Simulation summary

Task: estimate the HSE06 result for TaPd2 [Immm] (-2.25% uniaxial strain along [001], other dimensions held).
Answer: lowest q = 0 optical phonon frequency ν_opt (minus sign if imaginary) 126.2 cm^-1

Q: What does HSE06 give for ordered Cd1.5Zn0.5In [P4/mmm] (remark: without LO-TO splitting)?
A: The highest optical phonon frequency at Γ is 124 cm^-1.

Q: What does optB86b-vdW give for Ga5AgS8 [F-43m] (remark: doubtful: it includes the strain energy of another functional's geometry)?
A: The ΔEf is -0.65 eV/atom.

Task: estimate the PBEsol result for YGaSe2 [R-3m].
Answer: bulk modulus K 43 GPa

Q: What does PBEsol give for Ag4O3 [I4_1/amd]?
A: The volume per atom is 15.8 A^3/atom.

Task: estimate the PET-MAD-S 1.6 (machine-learned potential) result for V2BC [Amm2].
Answer: volume per atom 8.5 A^3/atom

Task: estimate the r2SCAN+D3(BJ)+SOC result for Ta3Ru2In3 [P-62m].
Answer: volume per atom 17.9 A^3/atom

Task: estimate the PBEsol result for SbTaO4 [Cmc2_1].
Answer: polycrystalline shear modulus in the Voigt-Reuss-Hill approximation 37.35 GPa, Hill Young's modulus EH 96.65 GPa, Poisson's ratio (Voigt–Reuss–Hill average) 0.294, polycrystalline longitudinal sound velocity 4.156 km/s and polycrystalline transverse sound velocity 2.245 km/s

Q: What does r2SCAN give for InBiO3 [R-3] (remark: without LO-TO splitting)?
A: The highest optical phonon frequency at Γ is 549 cm^-1.

Task: estimate the r2SCAN result for KCuO [I4/mmm] (+3% biaxial strain in the (001) plane).
Answer: lowest q = 0 optical phonon frequency ν_opt (minus sign if imaginary) 65.15 cm^-1

Q: What does HSE06 give for MgTl2SiTe4 [I-42m] (+3% uniaxial strain along [100], other dimensions held)?
A: The computed lowest direct band-gap energy E_dir is 1.241 eV, the elastic strain energy is 2.666 meV per atom and the uniaxial stress (tension positive) is 0.833 GPa.

Q: What does r2SCAN give for Pt2MgGa [P4/mmm] (on the lattice of Pt2AgGa)?
A: The mean distance to the closest neighbouring atom is 2.705 Å and the average distance from the Mg site to its 12 nearest neighbors is 2.863 Å.